Computed values

Q: What does r²SCAN ΔSCF on r²SCAN+rVV10 geometries give for an N atom (bonded to 2 C and Hf, and to Hf of the surface; N-C 1.47 to 1.48 Å, N-Hf 2.52 Å, N-surface Hf 2.18 Å) of intact adsorbed HfCp(NMe2)3 on HfO₂(001) (monoclinic, clean surface) (coverage 0.95 per nm²) (remark: not checked against measurements; the surface is metastable, as it has a lower form; partly dissociated, with a bond stretched by over 18%; a bond of the surface opens)?
A: The core-level N 1s binding-energy shift (relative to N bonded to 2 C and Hf in gaseous HfCp(NMe2)3, a mean over 3 such atoms) is 0.71 eV, the initial-state part of the N 1s shift (relative to N bonded to 2 C and Hf in gaseous HfCp(NMe2)3, a mean over 3 such atoms) is 1.76 eV and the final-state (screening) part of the N 1s shift (relative to N bonded to 2 C and Hf in gaseous HfCp(NMe2)3, a mean over 3 such atoms) is -1.05 eV.